{"formula": "(0001) surface of β-Si3N4 with 6.0 OH and 6.0 NH groups per square nanometre", "case": "reaction O-H* + HfCp2Cl2 → O-Hf(C5H5)2Cl* + HCl (HfCp2Cl2 = dichlorobis(cyclopentadienyl)hafnium), surface cell area 1.50 nm², p = 10 Pa", "xc": "transition-state theory on optB88-vdW//r2SCAN+rVV10", "remark": "r2SCAN+rVV10 missed its lab check on sticking probabilities; the saddle may be that of another motion; the slab has a lower form", "log10 of the site-normalized net reaction rate in s⁻¹ at 150 °C, with competing channels neglected": -0.1, "log10 of the site-normalized net reaction rate in s⁻¹ at 250 °C, with competing channels neglected": -0.3, "log10 of the site-normalized net reaction rate in s⁻¹ at 350 °C, with competing channels neglected": -0.4, "log10 of the site-normalized net reaction rate in s⁻¹ at 450 °C, with competing channels neglected": -0.4}
{"formula": "amorphous HfO2 with 6.7 OH per nm²", "case": "reaction O-H* + HfCl4 → O-HfCl3* + HCl at a full inhibitor layer of butanethiol (bound by BuSH + OH* → C4H9S* + H2O; 3.3 per nm²), 1.19 nm² cell, gas at 10 Pa", "xc": "transition-state theory on ωB97M-V//r2SCAN+rVV10", "remark": "not checked against measurements; from a constrained structure, not a true saddle; one patch of a glass that a learned potential made; with estimated vibrations", "log10 of the site-normalized net reaction rate in s⁻¹ at 150 °C, with competing channels neglected": 3.2, "log10 of the site-normalized net reaction rate in s⁻¹ at 250 °C, with competing channels neglected": 4.1, "log10 of the site-normalized net reaction rate in s⁻¹ at 350 °C, with competing channels neglected": 4.1}
{"formula": "adsorption system of SiH4 on hydroxylated TiO2(001) (anatase), 4.7 terminal OH nm^-2", "case": "adsorbed as the whole molecule, 0.78 per square nanometre", "xc": "r2SCAN+rVV10", "remark": "the real surface's reconstruction is left out", "deformation energy of the surface [eV]": 0.00, "adsorbate deformation energy [eV]": 0.00, "interaction energy of the strained adsorbate and surface in the distortion/interaction analysis [eV]": -0.26, "nonlocal correlation contribution to the adsorption energy (dispersion) [eV]": -0.15, "ΔE_ZPE on adsorption [eV]": 0.04, "harmonic wavenumber of the highest-frequency adsorbate mode [1/cm]": 2252}
{"formula": "bare Co(0001)", "case": "gain peak (mostly the antisymmetric deformation of CH3 bonded to C) in the infrared difference spectrum (after less before, reacting groups only, field normal to the surface, 20 cm-1 line width) of the step EtSH → SEt* + H* (EtSH dissociates at a bond to H), 0.8 nm² cell", "xc": "r2SCAN+rVV10", "remark": "not checked against measurements; the product may have lower forms", "IR band strength gained per cell, quoted for a single line with the same peak height [km/mol]": 1.3}
{"formula": "amorphous InGaZnO4 of low density (4.75 g/cm³)", "case": "O atom (bonded to 3 In; 3.05 Å from the defect) at an O vacancy (charge 0; the missing O was bonded to 3 In; nearest metals In at 1.9 Å, In at 2.0 Å, In at 3.0 Å, Zn at 3.3 Å and In at 3.6 Å)", "xc": "r²SCAN", "remark": "not checked against measurements; a learned potential made the glass; with the core hole its sign may differ", "initial-state O 1s binding energy relative to the average for oxygen in the defect-free film [eV]": -0.25, "initial-state O 1s core-level binding energy shift relative to the same atom in the defect-free structure [eV]": -0.18}
{"formula": "isolated slab with 8 metal-atom layers built from bulk ferroelectric Pca21 ZrO2 in the (011) orientation", "case": "polar direction c, 38 Å² surface cell with 1 H⁺ attached to the negative face and 1 Cl⁻ to the positive face", "xc": "r2SCAN+rVV10", "remark": "not checked against measurements", "ratio of mid-film to bulk polar displacement along the bulk polar direction [%]": 107, "magnitude of the in-plane cation–anion polar displacement at the film center [Å]": 0.218, "cation off-centering with respect to the anion sublattice in the middle of the film, toward the positive face [Å]": 0.218}
{"formula": "splitting of chemisorbed CH3CH into adsorbed CH2CH and a hydrogen adatom on Si-terminated NbSi2(10-12)", "xc": "optB88-vdW//rev-vdW-DF2", "remark": "the same calculation in rev-vdW-DF2 missed its lab check", "transition-state energy relative to the adsorbed reactant [eV]": 0.66}
{"formula": "the reaction WI2* → WI* + I* on Si-terminated tetragonal WSi2(112)", "xc": "harmonic transition-state theory on optB88-vdW//rev-vdW-DF2", "remark": "the same calculation in rev-vdW-DF2 missed its lab check on barriers", "log10(k_f/s⁻¹) at 200 °C": 10.0, "log10(k_f/s⁻¹) at 300 °C": 10.4, "log10(k_f/s⁻¹) at 400 °C": 10.7, "log10 of the backward rate constant in site⁻¹ s⁻¹ at 300 °C and unit coverages": 9.3}